Calculated properties

Ca2Ni3Zn in P63/mmc was studied in DFT-r2SCAN, where its reflectance (450 nm) equals 54 %, its reflectance (550 nm) equals 53 %, its reflectance (633 nm) equals 61 % and its reflectance (650 nm) equals 61 %.

TiMoB in #63 was studied in DFT-r2SCAN, where its reflectance (450 nm) equals 53 %, its reflectance (550 nm) equals 55 %, its reflectance (633 nm) equals 57 % and its reflectance (650 nm) equals 58 %.

Within DFT-r2SCAN, Nb3Mo2Rh in #123 is found to have a reflectance (450 nm) of 57 %, a reflectance (550 nm) of 68 %, a reflectance (633 nm) of 71 % and a reflectance (650 nm) of 71 %.

CaPd3Sn in Cmcm was studied in DFT-r2SCAN, where its reflectance (450 nm) equals 49 %, its reflectance (550 nm) equals 57 %, its reflectance (633 nm) equals 60 % and its reflectance (650 nm) equals 60 %.

BaCaNi3 in #156 was studied in r²SCAN+rVV10, where its reflectance (450 nm) equals 48 %, its reflectance (550 nm) equals 49 %, its reflectance (633 nm) equals 52 % and its reflectance (650 nm) equals 53 %.

Within DFT-r2SCAN, rock-salt ThN in Fm-3m is found to have a reflectance (450 nm) of 14 %, a reflectance (550 nm) of 58 %, a reflectance (633 nm) of 67 % and a reflectance (650 nm) of 67 %.

Within DFT-r2SCAN, Ti3MnRh2Ga3 in P-62m is found to have a reflectance (450 nm) of 52 %, a reflectance (550 nm) of 57 %, a reflectance (633 nm) of 54 % and a reflectance (650 nm) of 53 %.

HfPd5 in #12 was studied in DFT-r2SCAN, where its reflectance (450 nm) equals 57 %, its reflectance (550 nm) equals 54 %, its reflectance (633 nm) equals 55 % and its reflectance (650 nm) equals 55 %.